* hexagonal diamond Sn, substitutional Sb (SbSn), substitution level 1/36: PET-MAD-S 1.6 (machine-learned potential) substitutional energy 0.17 eV
* Mg2Zn3O5 (Cm), Zn-site Ga (GaZn) (site 2 of 3), substitution level 1/9: PBEsol (remark: doubtful: it includes the strain energy of another functional's geometry) substitutional energy -0.22 eV
* AgCu7O4 (P2/m), O-site Cl (ClO) (4-fold site), substitution level 1/8: revPBE+D3 (remark: doubtful: it includes the strain energy of another functional's geometry) substitutional energy 1.74 eV
* WNbS2Se2 (P3m1), Cr substituting for Nb, 1 in 4: vdW-DF-cx (remark: doubtful: it includes the strain energy of another functional's geometry) substitutional energy 1.16 eV
* Ga6P5As (R3), Ga-site Al (AlGa) (site 3 of 4), substitution level 1/12: PW91 (remark: doubtful: it includes the strain energy of another functional's geometry) substitutional energy -0.51 eV
* bulk Janus 2H-MoSSe, S-site I (IS), +1.5% biaxial strain in the (0001) plane, 1/8 doping: PET-OMat-S+D3(BJ) (machine-learned potential) substitutional energy 1.24 eV
* Cd2SSe (P3m1), Se-site Sb (SbSe) (site 1 of 3), substitution level 1/9: r2SCAN substitutional energy 2.48 eV
* TaSiC2 (P63mc), Si-site B (BSi), substitution level 1/8: LDA (remark: doubtful: it includes the strain energy of another functional's geometry) substitutional energy 1.76 eV
* K3Au3Sb2 (R-3m), Cd substituting for Au, 1 in 12: PBE (remark: doubtful) substitutional energy 0.67 eV
* ZrN (P63/mmc), Zr-site Nb (NbZr), substitution level 1/18: optB88-vdW (remark: doubtful: it includes the strain energy of another functional's geometry) substitutional energy 1.36 eV
* Ca2HfZrS6 (R3), S-site P (PS) (site 2 of 2), substitution level 1/18: MACE-MPA-0 (machine-learned potential) substitutional energy 2.09 eV
* monoclinic Li2MnO3, O-site F (FO) (site 2 of 2), substitution level 1/18: r2SCAN substitutional energy -0.70 eV
* WMoN2 (P63/mmc), N-site C (CN), substitution level 1/16: r2SCAN+SOC (remark: doubtful: it includes the strain energy of another functional's geometry) substitutional energy 0.12 eV
* In3GaTe4 (I-42m), Fe substituting for Ga, 1 in 4: r2SCAN substitutional energy 1.15 eV
* TiMoS2Se2 (P3m1), As substituting for S (next to 3 Mo), 1 in 8: PET-MAD-S 1.6 (machine-learned potential) (remark: doubtful: it includes the strain energy of another functional's geometry) substitutional energy 1.46 eV
* TiNb2N3 (P21/m), Ti-site Hf (HfTi), substitution level 1/4: MACE-MPA-0 (machine-learned potential) substitutional energy -0.03 eV
* hexagonal ZnIn2S4 (P63mc), Zn-site Cu (CuZn), substitution level 1/6: PET-OMat-S (machine-learned potential) (remark: doubtful: it includes the strain energy of another functional's geometry) substitutional energy 1.73 eV
* In3Ga2AlN6 (Cm), Ga-site Hg (HgGa) (site 1 of 2), substitution level 1/6: PBE (remark: doubtful: it includes the strain energy of another functional's geometry) substitutional energy 4.30 eV
* In3GaTeSe3 (P3m1), Te-site S (STe), substitution level 1/4: revPBE+D3(BJ) (remark: doubtful: it includes the strain energy of another functional's geometry) substitutional energy -0.98 eV
* TaMoC2 (P-6m2), C-site N (NC), substitution level 1/24: PBE substitutional energy -1.68 eV
* SnSi2CGe2 (P3m1), Sn-site Ga (GaSn), substitution level 1/4: LDA (remark: doubtful) substitutional energy -0.12 eV
* LiAg2 (P-3m1), Li-site Cd (CdLi), substitution level 1/9: PBE+D4 (remark: doubtful: it includes the strain energy of another functional's geometry) substitutional energy -0.16 eV
* TiPt3Si4 (Pm), Si-site Ge (GeSi) (site 2 of 4), substitution level 1/16: PBEsol (remark: doubtful: it includes the strain energy of another functional's geometry) substitutional energy 0.32 eV
* InGaSeTe (P-6m2), Ga-site Si (SiGa), -0.5% biaxial strain in the (0001) plane (indexed on the ordered cell), 1 in 8: SevenNet-0 (machine-learned potential) (remark: doubtful: it includes the strain energy of another functional's geometry) substitutional energy 0.60 eV
* InGaSb2 (P3m1), In-site Pb (PbIn), substitution level 1/9: PET-OMat-S (machine-learned potential) substitutional energy 0.71 eV
* MgCdZnO3 (P21/m), Cd-site Au (AuCd), substitution level 1/4: LDA (remark: doubtful: it includes the strain energy of another functional's geometry) substitutional energy 3.37 eV
* Ge7Si9 (P3m1), Si-site P (PSi) (site 4 of 9), substitution level 1/27: LAK (remark: doubtful: it includes the strain energy of another functional's geometry) substitutional energy 0.73 eV
* TiFe (Pm-3m), Fe-site Pt (PtFe), substitution level 1/16: PBEsol substitutional energy -0.43 eV
* chalcopyrite CuAlTe2, Al-site Hg (HgAl), substitution level 1/8: PBE substitutional energy 1.07 eV
* SnGe2SiO8 (Imm2), Sb substituting for Ge (site 1 of 2), 1 in 6: PBEsol substitutional energy 2.27 eV
* Sc4InN5 (C2/m), N-site C (CN) (next to 6 Sc), substitution level 1/15: r2SCAN substitutional energy 4.15 eV
* SnSi7 (R3), Sn-site Sb (SbSn), substitution level 1/4: r2SCAN substitutional energy 0.28 eV